DFT results

the gas-phase dissociative ionization e⁻ + SiHMe → SiMe + H⁺ + 2 e⁻ was studied in CCSD(T)//ωB97X-D3(BJ) (remark: not checked against measurements), where its E_th (thermochemical, 0 K) equals 16.83 eV.
substitutional Cu on one Si site 4.1 Å below the Si-terminated NbSi₂(101̄2) surface was studied in rev-vdW-DF2, where its height h of Cu above the top atoms of the bare surface equals -4.08 Å, its Cu displacement from the ideal lattice site equals 0.07 Å, its distance from the copper atom to its nearest silicon neighbor equals 2.48 Å, its distance from the copper atom to its nearest niobium neighbor equals 2.67 Å, its q_Bader(Cu) equals -0.32 e and its largest shift in a host atom's position equals 0.18 Å.